First-principles data

full-Heusler Co2FeGa, Hf substituting for Ga, 1 out of 8 by GGA-PBEsol => substitution energy 0.63 eV
Ag2AlSc2 (#65), (110) face, t_film = 12.6 Å by GGA-PBEsol => surface energy 1.61 J/m²
AgAlCdTe3 (#8) by r²SCAN => energy of formation -0.46 eV per atom
InAl2As2Sb (P3m1) by r²SCAN => lattice constant a 4.200 Å, lattice constant c 20.95 Å